Simulation summary

* Cd-substituted Ge (Fd-3m, dopant site fraction 3.12%, dopant density 1.4×10²¹ cm⁻³), periodic dopants in the neutral charge state, undoped r2SCAN lattice vectors, spin-orbit effects omitted, bottom of the conduction band taken at L: r2SCAN meta-GGA (remark: not checked against measurements) shift on doping of the lowest level into which the conduction band edge splits 0.079 eV, spectral weight of the lowest level into which the conduction band edge splits 71 %, shift on doping of the second-lowest level into which the conduction band edge splits 0.471 eV, spectral weight of the second-lowest level into which the conduction band edge splits 15 %
* freestanding (111)-oriented Hf₀.₅Zr₀.₅O₂ thin film 6 cation layers thick, cut from the ferroelectric orthorhombic Pca2_1 phase, polar axis c, Hf and Zr in alternate planes, with 1 × (OH⁻ added on the positive face and H⁺ added on the negative face), doped with 1 La for Hf and 1 interstitial H per 45 Å² cell, dopants in the outermost cation layer at the polarization's positive face: r2SCAN on r2SCAN+rVV10 geometries (remark: not checked against measurements; sensitive to the arrangement of H) change on doping in the vacuum-level step (polarization's positive face minus polarization's negative face) -0.71 eV
* amorphous phase of As₂Se₃, reaction As-Se + NH3 → As-NH2 + H-Se of one molecule with one As-Se bond, one representative site, d(As–Se) = 2.42 Å, ∠As–Se–As = 100°, attacked As bound to 3 Se, leaving Se to 2 As: rev-vdW-DF2 on r2SCAN+rVV10 geometries (remark: the same calculation in r2SCAN+rVV10 missed its lab check on reaction energies; a learned potential made the glass) reaction energy (from the free gas and the empty glass, negative if favourable) 1.33 eV
* clean Ge(001)-2×1, reaction SiF4(g) → SiF3* + F* (dissociative adsorption; the two halves go to the two atoms of one dimer) at whichever two nearby dimer atoms give the lowest path (bare Ge and bare Ge), 2.56 nm² cell: rev-vdW-DF2//r2SCAN+rVV10 (remark: r2SCAN+rVV10 missed its lab check on barriers) activation barrier (from the adsorbed state) 0.76 eV, transition-state energy (relative to the separated reactants) 0.52 eV, reverse barrier 0.80 eV, overall barrier (largest rise from any state to a later one) 0.76 eV
* amorphous GaZnO_x (Ga/Zn = 5/1), Ga atom (bonded to 4 O; 3.19 Å from the defect) at an O vacancy holding two H (charge +2; as one H on metal and a hydroxyl; the missing O was bonded to 3 Ga; nearest metals Ga at 1.8 Å, Ga at 2.0 Å, Ga at 2.2 Å, Ga at 3.1 Å and Zn at 3.6 Å): HSE06 on r2SCAN geometries (remark: such values missed their lab check; a learned potential made the glass; the sign means little, as η is near 1) quadrupole coupling C_Q of ⁷¹Ga -18.8 MHz
* a free-standing (001) film of 6 cation layers cut from monoclinic (P21/c) HfO2, 2×1 cell, bare, doped with 2 In for Hf and 1 O vacancy per 53 Å² cell, dopants in the middle layers: r2SCAN+rVV10 (remark: not checked against measurements) mean change on doping in the bond vectors of cation layer 1 (counted from the surface, mean of both faces) 0.04 Å, mean change on doping in the bond vectors of cation layer 2 (counted from the surface, mean of both faces) 0.08 Å, mean change on doping in the bond vectors of cation layer 3 (counted from the surface, mean of both faces) 0.24 Å
* reaction SiCl₂N(C(CH₃)(NCH₃))(CH₃)* → SiClN(C(CH₃)(NCH₃))(CH₃)* + Cl* on Ni/Si-terminated NiSi(010) (axes b < a < c): r2SCAN+rVV10//rev-vdW-DF2 (remark: not checked against measurements) reaction energy (each species adsorbed separately) -0.49 eV
* hydroxylated monoclinic HfO2(001), with 7.6 bridging OH per nm², surface O atom (bonded to 2 Hf, and to Hf of the adsorbate; 0.1 Å below the adsorbate-free surface's top heavy atom) beside the adsorbed product of the step O-H* + (O)2HfCl2* → (O)3HfCl* + HCl (earlier: HfCl4 binds at O-H and loses Cl as HCl, then the grafted group loses Cl as HCl to another O-H), coverage 0.95 per nm²: r2SCAN ΔSCF on r2SCAN+rVV10 geometries (remark: its lab check passed, but had no case like this; the product may have lower forms) core-level O 1s binding energy (from the vacuum level of the adsorbate-free surface, calibrated to one measured line) 534.92 eV, core-level O 1s binding-energy shift (relative to the substrate's own line) -0.38 eV, initial-state part of the O 1s shift (relative to the substrate's own line) -0.54 eV, final-state (screening) part of the O 1s shift (relative to the substrate's own line) 0.16 eV
* amorphous multicomponent oxide with In, Ga and Zn cations in a mole ratio of 5:1:6, O atom (bonded to 2 In and 1 Zn at 1.94 to 2.11 Å), pristine, quenched model 6: LAK on r2SCAN geometries (remark: such values missed their lab check; a learned potential made the glass) quadrupole coupling C_Q of ¹⁷O 3.79 MHz
* amorphous InZnO_x (In/Zn = 5/1), O atom (bonded to 3 In and 1 Zn; 3.65 Å from the defect) at interstitial H (charge -1; as a hydroxyl; nearest metals In at 2.4 Å, In at 2.7 Å, In at 2.8 Å, In at 2.8 Å and Zn at 3.2 Å): HSE06 on r2SCAN geometries (remark: such values missed their lab check; a learned potential made the glass; it may ionize in a larger cell; metals trap two of the electrons, and in HSE06 such forms are almost never as stable as charge +1; includes a lasting rearrangement of the glass) quadrupole coupling C_Q of ¹⁷O 1.60 MHz
* Si₃N₄-covered Si(001), Si atom (bonded to 1 N at 1.63 Å, 1 H at 1.83 Å and 2 Si at 2.41 to 2.48 Å; bonded to the added H; 0.6 Å into the Si from the interface) at interstitial H (charge +1; 2.2 Å into the Si from the interface) in a stack: r2SCAN ΔSCF on HSE06 geometries (remark: atoms' shifts narrowly missed their lab check; one small model of the interface; the frozen core made Si's shifts 12% too large in test molecules) core-level Si 2p binding-energy shift (relative to the same atom without the defect) 1.00 eV
* gaseous Hf(OMe)3(OSiMe3), name: trimethoxo(trimethylsiloxo)hafnium: ωB97M-V without VV10//ωB97X-D3(BJ) dipole moment 0.90 D